Calculated properties

Compound & Case & Theory & Remark & Result \\
\hline
a-SiO2 with 4.1 F/nm² & ligand transfer F* + HCl → Cl* + HF, which hands Cl to a top Si atom (originally bonded to 3 O and 1 F), simulation cell with a 1.45 nm² cross-section parallel to the surface & r2SCAN+rVV10 & not checked against measurements; one patch of a glass that a learned potential made & ΔE_ads before reaction (negative if bound) -0.29 eV; energy of the separated products relative to the separated reactants 0.57 eV; E(adsorbed products) − E(separated reactants) 0.24 eV; energy change on desorption of the gaseous product 0.34 eV \\
reaction Al(CH3CH(CH2)CH3)3Cl* → Al(CH3CH(CH2)CH3)2Cl* + CH3CH(CH2)CH3* on Al-terminated γ-TiAl(110) & - & RPBE//rev-vdW-DF2 & only an estimate, as no saddle converged & transition-state energy relative to the adsorbed reactant 0.37 eV \\
bilayer SnSe2 (antiparallel, AbC AcB stacking) & +2% in-plane biaxial strain, sites labeled bottom to top, uppercase for anions and lowercase for cations & HSE06 on r2SCAN+rVV10 geometries & not checked against measurements & theoretical energy band gap 1.39 eV \\
pristine α-Al2O3(0001) & ordered monolayer of the thiol C11H25NS (R-SH → RS* + H*, R = 11-aminoundecyl, H* on a surface anion), molecular coverage 3.41 nm⁻², 2 per periodic cell & rev-vdW-DF2 & this kind of calculation missed its lab check; such tilts were far too large & average inclination of the tails to the substrate normal 54 degrees \\